Calculated properties

- tetragonal intermetallic PbSn in I-4m2: PBE formation energy per atom 0.11 eV per atom
- SiO2 in Ama2, -2% biaxial strain in the (100) plane: GLLB-SC conduction-band effective mass 0.59 m_e; vs experiment: SiO2 (amorphous): electron mass 0.5 m_e (film, tunnelling effective mass, thermally grown thin oxide, Fowler-Nordheim tunnelling)